[PBEsol] ordered MoS0.75Se1.25 in P3m1, scandium replacing molybdenum (site 2 of 4), 1 of 12 replaced (remark: doubtful: it includes the strain energy of another functional's geometry): substitution energy = -0.1 eV
[PET-OMat-S+D3(BJ) (machine-learned potential)] β-GaSe in P63/mmc, sheet, 3 layers: cleavage energy E_cl = 0.3 J/m²
[SCAN] WC-type VN in P-6m2, carbon replacing nitrogen, 12.5% C doping (remark: doubtful): N(E) within ~0.4 eV of E_F = 0.321 states/eV per atom
[PBE] magnesium manganese germanide (MgMnGe) in P4/nmm, (1 0 0) facet, 7.8 Å slab: net magnetic moment μ = 0.8 Bohr magnetons per atom
[PBE+D3(BJ)] HfSnS4 in C2/m: N(E) within ~0.2 eV of E_F = 0.068 states/eV per atom
[PBE] MnFe2Ni2 in I4mm: ΔH_f = 0.0 eV/atom
[PBEsol] Ni2GeSi in Pmn21, (100) surface, 6.7 Å film: surface energy σ = 1.9 J/m²
[PBE] Mn2ZnAl intermetallic in P4/mmm: unit-cell parameter a = 2.739 Å, unit cell dimension c = 7.103 Å, crystallographic density D_x = 6.301 g/cc, average nearest-neighbour interatomic distance = 2.624 Å, minimum interatomic distance = 2.620 Å
[optB86b-vdW] Ga3In5Se5S3 in P1, neutral selenium-on-indium antisite (site 5 of 5), 32-atom supercell, referenced to the pure elements (remark: doubtful: it includes the strain energy of another functional's geometry): energy of formation = 2.1 eV
[PBE] In3Ga2P3As2 in Imm2 (remark: without LO-TO splitting): top zone-centre optical mode = 329 1/cm
[PBE] B2 CoGa in Pm-3m, (110) surface, 10.2 Å film: average nearest-neighbour interatomic distance = 2.465 Å, film thickness (nucleus to nucleus) = 8.562 Å, minimum interatomic distance = 2.416 Å
[PBEsol] indium aluminum nitride (InAl5N6) in Cm, neutral missing aluminum atom (site 2 of 5), simulation box of 24 atoms (remark: doubtful): net μ_spin per cell = 2.999 Bohr magnetons
[SevenNet-0 (machine-learned potential)] Mn2PtNi9 intermetallic in Cmmm: ΔH_f = -0.1 eV/atom
[optB86b-vdW] ZrTiN2 in Pmmn: N(E) within ~0.2 eV of E_F = 0.392 states/eV per atom
[LDA] ε-InSe, 2D form, layer count 1 (remark: doubtful: it includes the strain energy of another functional's geometry): ΔH_f = -0.4 eV/atom
[PBEsol] tantalum molybdenum nitride (TaMoN) in P4/nmm, oxygen replacing nitrogen, 1 of 8 replaced (remark: doubtful: it includes the strain energy of another functional's geometry): substitution energy = -0.4 eV
[r2SCAN] cubic SrF2 in Fm-3m, (110) surface, 10.2 Å film: surface energy σ = 0.7 J/m² [measured: SrF2 (fluorite, Fm-3m): surface energy = 0.42 J/m² (controlled cleavage)]
[LDA] Sn2Ge6S3Se5, 2D form: orientationally averaged effective hole mass (harmonic average) = 0.210 m0
[HSEsol] Ba2ZrRuO6 in P4/mmm, Cs substituting for Ba, 1 in 8: max. atomic spin moment m_s = 1.283 Bohr magnetons
[WC] ordered Ga0.75Al0.25N in Pm, tin replacing gallium (site 3 of 3), 8.33% Sn doping: computed largest energy gap near the Fermi level = 1.797 eV, computed energy gap between occupied and unoccupied states = 0.000 eV [measured: Ga0.75Al0.25N (alloy, amorphous): optical gap = 4.1 eV (film, from transmission cutoff near 300 nm, UV-visible transmission)]
[r2SCAN] niobium lead sulfide (NbPbS2) in P6_3/mmc: unit-cell parameter a = 3.379 Å, unit cell dimension c = 17.84 Å
[PBE] AlCu intermetallic in P-1, germanium replacing aluminum (next to 5 Al and 6 Cu), 1 of 15 replaced: N(E) within ~0.4 eV of E_F = 0.224 states/eV per atom
[PET-MAD-S 1.6 (machine-learned potential)] tungsten rhenium oxide (WReO6) in P4/mmm, niobium replacing tungsten, 1 of 4 replaced: substitution energy = -1.0 eV
[r2SCAN] InBP2 in P3m1, (11-20) surface, 3.6 Å film: computed E_g (direct) = 1.097 eV